When an O atom (bonded to 2 In and 2 Zn; 3.89 Å from the defect) at an O vacancy with one H 3.3 Å away (charge -1; as H on metal; the missing O was bonded to 2 In and 2 Zn; the metals nearest to the vacant site are In at 1.6 Å, Zn at 1.8 Å, Zn at 2.0 Å, Zn at 2.3 Å and Zn at 3.6 Å) in non-crystalline In–Ga–Zn oxide with [In]:[Ga]:[Zn] = 5:1:6 is calculated with LAK on r²SCAN geometries (remark: such values missed their lab check; a learned potential made the glass; it may ionize in a larger cell; metals trap two of the electrons, and in HSE06 such forms are almost never as stable as charge +1), the ¹⁷O quadrupole coupling C_Q (eQV_zz/h) is -1.87 MHz.
We ran hybrid DFT (HSE06) on H interstitial in 3:1:2 (In:Al:Zn) amorphous In-Al-Zn oxide (simulation cell of 154 atoms, sample ID 1) (remark: a learned potential made the glass; not checked against measurements; the RPA puts such levels lower in energy) and found that its (+1/-1) transition level below the conduction band minimum (most stable site for each charge state, hydride only for charge -1) is -0.88 eV and its energy of the conduction band minimum relative to the (+1/-1) transition level, between each charge state's most favourable site is -0.53 eV.
We ran DFT (r2SCAN) on an O atom (bonded to 1 In and 3 Zn; 2.60 Å from the defect) at two interstitial H from a split H2 (charge 0; as one H on metal and a hydroxyl; the metals nearest to either H are Zn at 1.7 Å, Zn at 1.8 Å, Zn at 2.2 Å, In at 2.6 Å and In at 2.8 Å) in non-crystalline In–Ga–Zn oxide with [In]:[Ga]:[Zn] = 2:1:3 (remark: such values missed their lab check; a learned potential made the glass) and found that its ¹⁷O quadrupole coupling C_Q (eQV_zz/h) is -2.24 MHz and its EFG tensor asymmetry is 0.79.
When the reaction Si-O + H2S → Si-SH + H-O of one molecule with one Si-O bond in fluorosilicate glass (SiOF) with 7% F (modelled as Si36F8O68) (at one 1.63 Å bond picked for a low product, with the attacked Si bonded to 4 O, and the leaving O to 2 Si at an angle of 128° to the bond) is calculated with transition-state theory on r²SCAN+rVV10 (remark: not checked against measurements; the glass is a bond-switching model; may be several orders of magnitude too high; rough, as the saddle's unstable mode wasn't resolved; no tunnelling or back reaction), the log10(k/s⁻¹) at 25 °C, with the molecule already next to the bond is -36.0 and the reaction rate per bond at 25 °C in equilibrium with a gas reservoir at 1 bar (log10 of the value in s⁻¹) is -45.3.
We ran PBE0-D3(BJ) on r²SCAN+rVV10 geometries on the reaction Si-H + NH3 → Si-NH2 + H2 of one molecule with one Si-H bond in silicon-rich a-SiN:H ([H] = 13 at.%, cell composition Si$_{52}$N$_{56}$H$_{16}$) (typical Si–H bond (1.49 Å), Si coordinated by 1 H + 2 N + 1 Si, leaving H bonded to 1 Si) (remark: barely checked against measurements; the glass is a bond-switching model; probably about 0.2 eV too low, to judge by coupled cluster on molecules; a higher saddle may lie on the way) and found that its TS energy (relative to the isolated molecule and bare glass) is 1.26 eV and its ΔE‡ relative to the molecule's lowest minimum beside the bond is 0.45 eV.
We ran DFT (r2SCAN) on an O atom (bonded to 1 In, 1 Ga and 1 Zn; 3.22 Å from the defect) at an O vacancy holding one H (charge +1; as H on metal; the missing O was bonded to 1 In and 3 Zn; nearest metals Zn at 1.8 Å, Zn at 1.8 Å, Zn at 2.0 Å, In at 2.4 Å and Ga at 3.6 Å) in non-crystalline In–Ga–Zn oxide with [In]:[Ga]:[Zn] = 1:1:4 (remark: such values missed their lab check; a learned potential made the glass) and found that its ¹⁷O quadrupole coupling C_Q (eQV_zz/h) is 3.59 MHz and its EFG tensor asymmetry is 0.18.
When Bi interstitial in a-Pd$_{80}$Si$_{20}$ (atom relaxed after insertion at the largest voids, unweighted mean over sites) is calculated with RPBE on r²SCAN geometries (remark: the same calculation in r2SCAN missed its lab check; a learned potential made the glass; single hops understate the barrier to diffusion), the smallest single-jump activation barrier is 0.81 eV.
When a V_Ge center in the near-interface region of SiO$_{2}$-on-Si$_{0.5}$Ge$_{0.5}$(001) with Si$_{0.5}$Ge$_{0.5}$ strained in plane to Si (2.1 Å inside the Si$_{0.5}$Ge$_{0.5}$ at interface 1, a site bonded to 2 Ge and 2 Si, Fermi level at Si$_{0.5}$Ge$_{0.5}$ VBM, with Ge as reservoir) is calculated with HISS (remark: one site in one model; the defect moves or rebonds away from this site; the carrier is trapped on other atoms nearby; its rebonding leaves an atom further out short of a bond; not checked against measurements), the formation energy for a defect charge of -1 is 2.67 eV.
When one triplet O2 molecule in amorphous Ga2O3 (at one cell's lowest site, centred 2.08 Å from the nearest atom of the undisturbed glass, closest contact O to O 2.57 Å) is calculated with r²SCAN on r²SCAN+rVV10 geometries (remark: not checked against measurements; a learned potential made the glass; the search can miss sites where the gas takes an electron or reacts), the solution energy (relative to the free gas, negative if bound) is 0.92 eV.
When the reaction Rh(EtCp)(cod)* → Rh(cyclo[CH2CH2CHCHCH2CHCHCH])(EtCp)* + H* on Rh(211) precovered with 7.9 NH per nm² (1.78 nm² cell, cod: 1,5-cyclooctadiene) is calculated with rev-vdW-DF2 (remark: this method missed its lab check on clean surfaces' barriers), the E$_{a}$ from the adsorbed reactant is 1.03 eV.
We ran r²SCAN+rVV10 on the band of the wag of NH2 bonded to Al (mixed with the rock of NH2 bonded to Al; the 2nd highest in wavenumber of 4 such; 2 modes per cell) on AlN(0001) with three NH$_{2}$ and one NH$_{3}$ per four surface Al atoms (one adsorbate on each) (1.0 nm² supercell) (remark: not checked against measurements; the slab has an unscreened polarization field) and found that its infrared intensity I$_{⊥}$ (per cell, field perpendicular to the surface plane) is 0.1 km/mol.
We ran DFT (r2SCAN) on a Zn atom (bonded to 4 O; 4.00 Å from the defect) at an O vacancy holding one H (charge -1; as H on metal; the missing O was bonded to 1 In, 1 Ga and 2 Zn; nearest metals Ga at 2.0 Å, Zn at 2.1 Å, Zn at 2.1 Å, In at 2.5 Å and Ga at 3.3 Å) in non-crystalline In–Ga–Zn oxide with [In]:[Ga]:[Zn] = 3:1:2 (remark: not checked against measurements; a learned potential made the glass; it may ionize in a larger cell; metals trap two of the electrons, and in HSE06 such forms are almost never as stable as charge +1; without the cell's charged background, about 0.2 eV higher per unit of positive charge; with the core hole its sign may differ) and found that its initial-state Zn 1s binding energy relative to the average for zinc in the defect-free film is -0.16 eV and its Zn 1s binding energy shift in the initial-state approximation, relative to the same atom without the defect is 0.04 eV.
We ran PBEsol on r²SCAN geometries on Al$_{i}$ diffusion in hexagonal TaN (space group P$\bar{6}$2m, #189) (remark: not checked against measurements; a lower path may be missing) and found that its migration barrier E$_{m}$ (∥ [001]) is 1.76 eV and its migration barrier in all three dimensions is 2.14 eV.
We ran rev-vdW-DF2 on atomic chlorine on Mo(111) (chlorine in the energetically favored site, area density 1.9 nm⁻²) (remark: this method missed its lab check on pure metals) and found that its adsorption energy of Cl from gaseous HCl with release of ½ H$_{2}$(g), negative for exothermic adsorption is -2.15 eV.
When a free-standing Hf$_{0.5}$Zr$_{0.5}$O$_{2}$ slab (parent phase: polar orthorhombic Pca21, orientation: (111), cation layers: 10) (polarization along the c axis, alternating Hf/Zr layers, OH⁻ added to the positive side and H⁺ to the negative side, 1 of each per 45 Å² surface cell) is calculated with one-shot HSE06 on r²SCAN+rVV10 orbitals and geometries (remark: not checked against measurements; sensitive to the arrangement of H), the ionization energy shift with respect to the bare film (referenced to the bulk band edge, average of both faces) is -0.61 eV.
When an O atom (bonded to 3 In at 2.04 to 2.05 Å) in amorphous In-Ga-O with In:Ga = 2:1 (sample 7, generated by quenching, no defect introduced) is calculated with LAK on r²SCAN geometries (remark: such values missed their lab check; a learned potential made the glass), the ¹⁷O quadrupole coupling C_Q (eQV_zz/h) is 4.88 MHz.